We ran PBEsol on the (0 1 0) face of BaIrO₅ (space group #2) (11.6 Å thin film) and found that its surface energy is 0.37 J/m².

We ran r2SCAN on ZnCr₂SnO₆ (space group #146) and found that its largest spin moment on one atom is 2.596 μB.

We ran PBEsol on the (1 0 0) face of AlAsO₄ (space group #4) (8.9 Å thin film) (remark: doubtful: a missing or small moment may come from starting with too little spin, or none) and found that its work function is 7.38 eV.

When a tantalum substitutional on molybdenum (Ta_Mo) (site 3 of 3) in Nb₆Mo₅Ge (space group #12) (substituted fraction x = 1/10) is calculated with r2SCAN, the density of states within about 0.4 eV of the Fermi level is 0.626 states/eV per atom.

When Fe₃Pt₄Ni₂ (space group #12) is calculated with PBEsol, the density of states within about 0.2 eV of the Fermi level is 0.871 states/eV per atom, the spin polarisation near the Fermi level is -37.08 % and the largest spin moment on one atom is 3.032 μB.

We ran HSE06 on BeZnGe₂As₄ (space group #82) and found that its mean electron effective mass is 0.21 electron masses.

We ran r2SCAN+rVV10 on a neutral vacancy on the manganese sublattice (v_Mn) in VMoMnFeAl (space group #160) (relative to the pure elements, supercell of 35 atoms) and found that its formation energy is 2.03 eV.

We ran r2SCAN+SOC on the (0 0 1) face of CrAl₈ (space group #139) (3.9 Å thin film) (remark: doubtful) and found that its density of states within about 0.2 eV of the Fermi level is 0.570 states/eV per atom.

We ran DD-r2SCANH on a bismuth substitutional on tellurium (Bi_Te) in chalcopyrite CuInTe₂ (substituted fraction x = 1/16) (remark: doubtful) and found that its net spin moment of the cell is 1 μB.

We ran HSE06 on the (0 0 1) face of ZrTaC₂ (space group #129) (9.1 Å thin film) (remark: doubtful: it includes the strain energy of another functional's geometry) and found that its surface energy is 1.67 J/m².

When a zinc substitutional on germanium (Zn_Ge) (next to 2 Ge, 3 Mo, 3 Si and 2 W) in ordered W₀.₅Mo₀.₅Si₀.₅Ge₁.₅ (space group #38) (substituted fraction x = 1/18) is calculated with r2SCAN, the lattice constant a is 4.643 Å, the lattice constant b is 4.649 Å, the lattice constant c is 8.130 Å, the mean distance from the doped site to its 10 nearest neighbours is 2.692 Å and the change in volume per atom is -0.050 %.

We ran PBEsol on the (1 1 0) face of Pt₃Ag₅ (space group #123) (5.9 Å thin film) and found that its density of states within about 0.2 eV of the Fermi level is 0.827 states/eV per atom.